DFT results

compound; space group; theory; remark; energy of mixing from BaO and BaS in the Fm-3m structure [meV/atom]
Ba4S3O; Pm-3m; DFT-LDA; doubtful: it includes the strain energy of another functional's geometry; 148.5
Ba4SO3; Pm-3m; DFT-LDA; doubtful: it includes the strain energy of another functional's geometry; 205.2